Simulation summary

formula, space group, case, functional, remark, result
wurtzite ZnO, P63mc, "Sb on Zn's site, charge +2, 1 unpaired electron, no free-carrier scattering, 1e20 defects/cm³, averaged over directions", r²SCAN + T-matrix and Boltzmann transport, this method missed its lab check on dopants that give free carriers; the defect's scattering is probably a little low; leaves out scattering by the defect's spin or reorientation, lattice thermal conductivity at 300 K (free paths limited by boundaries to 20 nm) 8.13 W/(m K); lattice thermal conductivity at 300 K (free paths limited by boundaries to 100 nm) 12.6 W/(m K); lattice thermal conductivity at 300 K (free paths limited by boundaries to 1000 nm) 15.9 W/(m K)
antipolar orthorhombic (Pbca) HfO2 with La on 6.25% of the cation sites and V on 6.25% of the cation sites, -, "stress-free, one quasi-random Hf28La2V2O64 cell", LDA, not checked against measurements, shortest edge of the pseudocubic cell 4.973 Å; middle edge of the pseudocubic cell 5.024 Å; longest edge of the pseudocubic cell 5.180 Å
α-AlF3(01-12) at the hexacoordinated surface site, -, "ligand transfer F* + BCl3 → Cl* + BFCl2, which hands Cl to a top Al atom (originally bonded to 6 F), cell area 1.92 nm²", RPBE//r²SCAN+rVV10, not checked against measurements, energy of the most strongly bound state found (relative to the separated reactants) -0.16 eV; reaction energy (from the most strongly bound state found to the separated products) 0.04 eV
hydrolysis of the Si–C bond of Si(OH)3-CH3 (a low-k organosilicate cluster model) in aqueous solution, -, "dissociative (D) path, 6 added explicit waters, pure H2O", B3LYP-D4/C-PCM, this method missed its lab check, Gibbs energy rise at 25 °C (between the two points that set ωB97M-V's barrier) 180.8 kJ/mol
"HfO2 (polar orthorhombic, No. 29) doped with Y and Mo on 6.25% and 3.12% of the cation sites respectively", -, "fully relaxed, one Hf29Y2MoO64 SQS, lowest unconstrained polarization switching pathway found for 32 f.u.", r²SCAN+rVV10, not checked against measurements, switching barrier 49.8 meV per formula unit
amorphous oxide of In and Ga in the atomic ratio 2:1, -, "O atom (bonded to 2 In and 1 Ga; 2.97 Å from the defect) at an O vacancy holding two H (charge +2; as one H on metal and a hydroxyl; the missing O was bonded to 2 In and 1 Ga; nearest metals Ga at 1.9 Å, In at 2.2 Å, In at 2.2 Å, In at 3.4 Å and In at 3.7 Å)", LAK on r²SCAN geometries, such values missed their lab check; a learned potential made the glass, quadrupole coupling C_Q of ¹⁷O -5.96 MHz
amorphous InGaZnO4 (cooled at 270 K/ps), -, "O atom (of a hydroxyl; neighbours Ga at 1.89 Å (which has 5 O), In at 2.27 Å (6 O), Ga at 2.31 Å (5 O); H at 1.002 Å; 1.0 Å from the defect) at interstitial H (charge +1; as a hydroxyl; nearest metals Ga at 2.5 Å, Ga at 2.6 Å, Ga at 2.7 Å, In at 2.8 Å and Zn at 2.8 Å), 1 eV broadening, energy scale calibrated to ZnO's measured peak", LAK with a full core hole on r²SCAN geometries, not checked against measurements; a learned potential made the glass, peak cross-section of the O K-edge absorption (1st of 2 peaks) 0.79 Mb; peak cross-section of the O K-edge absorption (2nd of 2 peaks) 1.32 Mb
clean Mo(110), -, "surface Mo atom (bonded to 10 Mo, and to Si of the adsorbate; level with the adsorbate-free surface's top heavy atom) beside intact adsorbed SiCl2, 0.89 nm⁻² coverage", PBEsol ΔSCF on r²SCAN+rVV10 geometries, "its lab check passed, but had no case like this; at best metastable, as a reacted form is lower", "core-level Mo 3d5/2 binding energy (from the Fermi level, calibrated to one measured line) 227.61 eV; core-level Mo 3d5/2 binding-energy shift (relative to the substrate's own line) -0.29 eV"
amorphous Ga2O3, -, "O atom (bonded to 3 Ga at 1.83 to 2.07 Å), defect-free, quenched sample 7", LAK on r²SCAN geometries, such values missed their lab check; a learned potential made the glass, quadrupole coupling C_Q of ¹⁷O 5.06 MHz
amorphous indium gallium zinc oxide with an atomic ratio of In:Ga:Zn = 1:3:2, -, "Ga atom (bonded to 5 O; 3.35 Å from the defect) at an O vacancy holding two H (charge +2; as one H on metal and a hydroxyl; the missing O was bonded to 1 Ga and 3 Zn; nearest metals Zn at 1.8 Å, Zn at 1.9 Å, Ga at 2.2 Å, Zn at 2.9 Å and Ga at 3.3 Å)", r²SCAN, "not checked against measurements; a learned potential made the glass; without the cell's charged background, about 0.2 eV higher per unit of positive charge; with the core hole its sign may differ", initial-state Ga 1s binding-energy shift (relative to its element's mean in the defect-free film) 0.03 eV; initial-state Ga 1s binding-energy shift (relative to the same atom without the defect) 0.17 eV
the reaction Ru(dmbd)(CO)3* → Ru(CH3C(CH2)C(CH2)CH2)(CO)3* + H* on Al-terminated RuAl(100) precovered with 4.3 C2H5 per nm², -, "1.61 nm² cell, dmbd: 2,3-dimethylbutadiene", RPBE//rev-vdW-DF2, "the reactant is unbound in this method, so this means little", activation barrier from the adsorbed reactant 3.78 eV
alpha-quartz SiO2, -, "O_{i}-Zr_{Si} associate, N↑ − N↓ equivalent to 1 μB at q = -1 and 0 μB at q = -2, higher-lying local minimum at q = -1", HSE06 + one-dimensional multiphonon theory, "the repulsion is overstated; depends on where the coupling is taken; such values missed their lab check badly, and real capture can be far faster", direct multiphonon capture cross-section at 300 K (electron capture at charge -1) 1.3e-22 cm²; direct multiphonon capture cross-section at 150 K (electron capture at charge -1) 1.1e-24 cm²; direct multiphonon capture cross-section at 450 K (electron capture at charge -1) 2.3e-21 cm²; direct multiphonon capture coefficient at 300 K (electron capture at charge -1) 2.2e-15 cm³/s; activation energy of the capture cross-section near 300 K (electron capture at charge -1) 0.18 eV
"hydroxylated bixbyite In2O3(111), with 3.4 bridging OH per nm²", -, "C atom (in C2H3O2; bonded to 3 H and C) of reacted acetic acid (split into C2H3O2 (on In) and H (on O)), coverage 0.56 per nm²", r²SCAN on r²SCAN+rVV10 geometries, other products may be lower, "Bader charge of C (ground state) 0.05 e; Bader charge of C (with the core hole, counting its charge) -1.08 e; adsorbate's gain of Bader electrons with the core hole (which overstates the charge transfer) 0.14"
TiN(100) surface with one N atom 4.3 Å below it replaced by Rh, -, -, r²SCAN+rVV10 on rescaled rev-vdW-DF2 geometries, the same calculation in rev-vdW-DF2 missed its lab check on pure metals, "substitution energy (Rh taken from solid Rh, N returned to gaseous NH3 minus 3/2 H2) 6.39 eV"
"arsenic vacancy with N added, close to the interface between Al2O3 and As-terminated In0.5Ga0.5As(001)", -, "top interface Al2O3/In0.5Ga0.5As(001) with As termination, no. 1, 1.1 Å on the In0.5Ga0.5As side", r²SCAN, one site in one model; shallow levels aren't counted, stable charge across the gap of In0.5Ga0.5As 0.00 e
cubic Y2O3, Ia-3, "V_{O}-Ca_{Y} associate, charge +1, on the Y site with 6 O at 2.28 Å, atom: O with 3 Y at 2.24 to 2.29 Å and 1 Ca at 2.33 Å, 2.3 Å from the defect", r²SCAN, -, Bader charge of O (ground state) -1.48 e; change in the Bader charge of O (from the perfect crystal) -0.01 e
C_i near the Al2O3/4H-SiC(0001) interface, -, "2.8 Å into the amorphous Al2O3 from interface 1, the Si face, (0001), of 4H-SiC against Al2O3, bonded to 1 Al + 2 O at charge +2, bonded to 2 Al + 1 H + 1 O at charge -2", HISS, one site in one model; its rebonding leaves an atom further out short of a bond; the defect moves or rebonds away from this site; its depth differs with its charge; the same calculation in HSE06 missed its lab check, transition level above valence band of 4H-SiC (+2/0) 1.33 eV
Si-Si bond cleavage in SiH2F-SiH3 (a cluster model of silicon) by OH⁻ in aqueous solution, -, "1 M etchant, 3 more waters treated explicitly, associative channel, distinct from the lowest-lying path found", ωB97M-V/SMD//B3LYP-D4, "this method missed its lab check; rough, as a constrained structure stands in for a saddle", Gibbs energy barrier at 25 °C (largest rise from the reactants or any minimum reached first) 31.7 kJ/mol
amorphous oxide of In and Ga in the atomic ratio 3:1, -, "In atom (bonded to 6 O; 2.68 Å from the defect) at interstitial H (charge -1; as a hydroxyl; nearest metals In at 2.6 Å, In at 2.6 Å, In at 2.7 Å, In at 2.7 Å and In at 3.1 Å)", LAK on r²SCAN geometries, "such values missed their lab check, which had only other elements; a learned potential made the glass; metals trap two of the electrons, and in HSE06 such forms are almost never as stable as charge +1; includes a lasting rearrangement of the glass", quadrupole coupling C_Q of ¹¹⁵In 212 MHz
diamond cubic Si, -, "Se_{Si}-Au_{Si} associate, charge +2, spin 1/2, about Cs symmetry, nucleus: Si with 4 Si at 2.35 to 2.36 Å, 3.74 Å from the atom with the most spin", DD-PBE0 on HSE06 geometries, -, net spin on the atom (in its Voronoi cell) 0.022 electrons
rutile SnO2, P42/mnm, "Au_{Sn}, spin magnetic moments of 1 and 2 μB in charge states 0 and -1, respectively", DD-r²SCAN, the spin is unsure; such values missed their lab check, vertical photoionization energy (electron release from charge -1) 2.16 eV; vertical emission energy if radiative (hole capture at charge -1) 1.83 eV
"Nd-doped m-ZrO2 (P21/c), 6.25 cat% Nd, with 1.56% compensating O vacancies", -, "epitaxial constraint: polar phase (001), biaxial strain 0%, orientation of lowest energy for this phase, 1 SQS, Zr30Nd2O63", r²SCAN, not checked against measurements, shortest edge of the pseudocubic cell 5.096 Å; middle edge of the pseudocubic cell 5.311 Å; longest edge of the pseudocubic cell 5.330 Å
OsAl, Pm-3m, "V_{Al}⁰, Δμi ≤ 0 and vacancy E_f ≥ 0 as the only bounds on the rich limits, no limits from other compounds", r²SCAN, not checked against measurements; the vacancy reconstructs, formation energy (Os-rich) 2.20 eV; formation energy (Al-rich) 3.09 eV
ZB InP, -, "O_{P}-O_{P} associate, charge +1, spin 1/2, about Cs symmetry, nucleus: P with 4 In at 2.55 to 2.58 Å, 6.14 Å from the atom with the most spin", HSE, this charge is never the stable one; the isotropic part lacks core polarization, isotropic ³¹P hyperfine coupling a 5.37 MHz; axial ³¹P hyperfine coupling b (A∥ = a + 2b) 3.26 MHz